{"compound": "Si0.5Ge0.5(100)-2×1:H (one per dimer atom) + O (13.1 per nm²)", "system": "recoil ejection of H from the surface, individual trajectory of hydrogen recoiling perpendicularly outward from the very top of the slab, initial kinetic energy 6.822 eV, 1 H–O bond to the surface, 0 K, 1.22 nm² cell", "method": "r2SCAN molecular dynamics", "maximum restoring force on the H atom [eV/Å]": 5.73, "height gained by the hydrogen atom at the force maximum [Å]": 0.96, "ejection angle from the surface normal as the H clears the surface [°]": 77, "kinetic energy of H parallel to the surface at the moment of escape [eV]": 1.28, "kinetic energy in the slab upon escape of the hydrogen atom [eV]": 0.27, "maximum substrate atom displacement at the moment of H escape [Å]": 0.16}